Formula & Space group & Case & Theory & Result \\
\hline
InSbS$_4$ & Imma, #74 & for T = 600 K & r2SCAN & phonon thermal conductivity 2.4 W/mK; isotopically pure lattice thermal conductivity 2.4 W/mK; κ$_L$ at 100 nm grain size 1.7 W/mK; lattice contribution to the thermal diffusivity 1.4 mm²/s; volumetric heat capacity at constant volume 1.68 MJ/(m³ K); anharmonic phonon linewidth as a percentage of phonon frequency (weighted by heat capacity) 4.8 \\
double perovskite Sr$_2$MnUO$_6$ & - & for T = 300 K & r2SCAN+U & phonon thermal conductivity 3.0 W/mK; isotopically pure lattice thermal conductivity 3.0 W/mK; κ$_L$ at 100 nm grain size 2.3 W/mK; lattice contribution to the thermal diffusivity 1.2 mm²/s; volumetric heat capacity at constant volume 2.45 MJ/(m³ K); anharmonic phonon linewidth as a percentage of phonon frequency (weighted by heat capacity) 3.4 \\
Nb$_3$SBr$_7$ & P3m1, #156 & for T = 300 K & r2SCAN+rVV10 & phonon thermal conductivity along the a axis 5.6 W/mK; phonon thermal conductivity along b 5.6 W/mK; κ$_{lat}$ (c axis) 1.3 W/mK \\
Sr2CaBiN & P4/mmm & at 600 K & r2SCAN+rVV10 & phonon thermal conductivity 1.6 W/mK; isotopically pure lattice thermal conductivity 1.6 W/mK; κ$_L$ at 100 nm grain size 1.5 W/mK; lattice contribution to the thermal diffusivity 1.1 mm²/s; volumetric heat capacity at constant volume 1.54 MJ/(m³ K); anharmonic phonon linewidth as a percentage of phonon frequency (weighted by heat capacity) 5.7 \\
InGaIrO$_6$ & P$\bar{3}$1c, #163 & for T = 600 K & r2SCAN & phonon thermal conductivity 4.7 W/mK; isotopically pure lattice thermal conductivity 4.7 W/mK; κ$_L$ at 100 nm grain size 3.4 W/mK; lattice contribution to the thermal diffusivity 1.4 mm²/s; volumetric heat capacity at constant volume 3.37 MJ/(m³ K); anharmonic phonon linewidth as a percentage of phonon frequency (weighted by heat capacity) 3.1 \\
CdZnSn2As4 & I-4 & at 600 K & r2SCAN+rVV10 & phonon thermal conductivity 4.5 W/mK; isotopically pure lattice thermal conductivity 4.5 W/mK; κ$_L$ at 100 nm grain size 2.3 W/mK; lattice contribution to the thermal diffusivity 2.9 mm²/s; volumetric heat capacity at constant volume 1.55 MJ/(m³ K); anharmonic phonon linewidth as a percentage of phonon frequency (weighted by heat capacity) 3.0 \\
AuOF & R$\bar{3}$, #148 & for T = 600 K & r2SCAN & phonon thermal conductivity along the a axis 1.3 W/mK; phonon thermal conductivity along b 1.3 W/mK; κ$_{lat}$ (c axis) 1.1 W/mK \\
SnP$_2$S$_6$ & R3, #146 & for T = 300 K & r2SCAN+rVV10 & phonon thermal conductivity 5.5 W/mK; isotopically pure lattice thermal conductivity 5.6 W/mK; κ$_L$ at 100 nm grain size 3.0 W/mK; lattice contribution to the thermal diffusivity 3.6 mm²/s; volumetric heat capacity at constant volume 1.55 MJ/(m³ K); anharmonic phonon linewidth as a percentage of phonon frequency (weighted by heat capacity) 1.2 \\
BaLa2ZnS5 & I4/mcm & at 600 K & r2SCAN & phonon thermal conductivity along the a axis 0.81 W/mK; phonon thermal conductivity along b 0.81 W/mK; κ$_{lat}$ (c axis) 0.81 W/mK \\
HoAgTe$_2$ & P$\bar{4}$2$_1$m, #113 & for T = 300 K & r2SCAN+rVV10 & phonon thermal conductivity 1.2 W/mK; isotopically pure lattice thermal conductivity 1.2 W/mK; κ$_L$ at 100 nm grain size 0.86 W/mK; lattice contribution to the thermal diffusivity 0.87 mm²/s; volumetric heat capacity at constant volume 1.41 MJ/(m³ K); anharmonic phonon linewidth as a percentage of phonon frequency (weighted by heat capacity) 5.0 \\
SrCrF4 & I4/mcm & at 300 K & r2SCAN+U & phonon thermal conductivity 3.9 W/mK; isotopically pure lattice thermal conductivity 3.9 W/mK; κ$_L$ at 100 nm grain size 2.8 W/mK; lattice contribution to the thermal diffusivity 1.6 mm²/s; volumetric heat capacity at constant volume 2.47 MJ/(m³ K); anharmonic phonon linewidth as a percentage of phonon frequency (weighted by heat capacity) 3.2 \\
Ba$_3$MgRu$_2$O$_9$ & P$\bar{3}$m1, #164 & for T = 300 K & r2SCAN & phonon thermal conductivity 6.6 W/mK; isotopically pure lattice thermal conductivity 6.7 W/mK; κ$_L$ at 100 nm grain size 4.2 W/mK; lattice contribution to the thermal diffusivity 2.6 mm²/s; volumetric heat capacity at constant volume 2.56 MJ/(m³ K); anharmonic phonon linewidth as a percentage of phonon frequency (weighted by heat capacity) 1.7 \\